Task: estimate the r²SCAN result for K4 Li1 N3 Sn2 (space group C2, monoclinic).
Answer: cell volume per atom 31.6 Å³ per atom

Q: What does r2SCAN+U give for Al1 Mo5 O9 (space group P-3, trigonal)?
A: The modulus of elasticity in shear is 77 GPa and the modulus of elasticity is 205 GPa.

Q: What does r²SCAN give for the (011) facet of yttrium zirconate (space group Amm2, orthorhombic)?
A: The surface formation energy is 0.92 J/m².

Task: estimate the r2SCAN, by a search for non-collinear orders result for Mg1 O9 V3 (space group C2/c, monoclinic).
Answer: net magnetic moment (non-collinear calculation) 1.00 μB per formula unit

Q: What does r²SCAN give for P2 Se12 Sr4 Y2 (space group P1, triclinic)?
A: The crystallographic density D_x is 4.17 g/cm3, the decomposition energy ΔE_d (compound minus competing phases) is 45 meV per atom and the cohesive energy E_c is 4.18 eV/atom.

Q: What does HSE06 give for YMn2CmO3Se2 (space group C222)?
A: The maximum atomic magnetic moment μ_max is 6.37 μ_B, the saturation magnetization is 0.00 T and the min(E_non-FM) − E_FM is -116 meV per magnetic atom.

Q: What does PBEsol give for La2Ru3Ge (space group R-3m)?
A: The cell volume per atom is 18.3 Å³ per atom.

Task: estimate the r2SCAN+rVV10 result for Au1 Ba1 N1 Sr1 (space group Cmcm, orthorhombic).
Answer: magnetic moment per atom 0.00 Bohr magnetons per atom

Task: estimate the r2SCAN+U result for Ni2 O5 Rh2 (space group Pnma, orthorhombic).
Answer: crystallographic density D_x 7.30 g/cm3 and decomposition energy ΔE_d (compound minus competing phases) 117 meV per atom

Q: What does r2SCAN+rVV10 give for Bi5 Sn3 Tb1 (space group P3m1, trigonal)?
A: The crystallographic density D_x is 8.31 g/cm3, the decomposition energy ΔE_d (compound minus competing phases) is 126 meV per atom and the electronic DOS g(E_F) is 0.57 per eV per atom.

Q: What does r2SCAN+U+rVV10 give for Fe1 Nb2 O7 (space group P-1, triclinic)?
A: The crystallographic density D_x is 4.09 g/cm3 and the decomposition energy ΔE_d (compound minus competing phases) is 94 meV per atom.

Task: estimate the r2SCAN+U+rVV10 result for Ni2 O12 Sb1 Sc5 (space group I212121, orthorhombic).
Answer: maximum atomic magnetic moment μ_max 1.70 μ_B, saturation magnetization 0.00 T and min(E_non-FM) − E_FM -2.8 meV per magnetic atom

Q: What does r²SCAN give for Ti5Ge (space group Cmcm)?
A: The magnetic moment per atom is 0.01 Bohr magnetons per atom.

Q: What does r²SCAN give for Al1 Mn3 (space group Pm-3m, cubic)?
A: The crystallographic density D_x is 5.68 g/cm3, the decomposition energy ΔE_d (compound minus competing phases) is 41 meV per atom, the cohesive energy E_c is 3.46 eV/atom and the electronic DOS g(E_F) is 0.70 per eV per atom.

Task: estimate the r²SCAN result for Al4 N5 Y1 (space group R3m, rhombohedral).
Answer: crystallographic density D_x 3.86 g/cm3, decomposition energy ΔE_d (compound minus competing phases) 178 meV per atom and cohesive energy E_c 5.76 eV/atom

Q: What does r²SCAN give for Co1 In5 Ni2 (space group C222, orthorhombic)?
A: The modulus of elasticity in shear is 33 GPa and the modulus of elasticity is 90 GPa.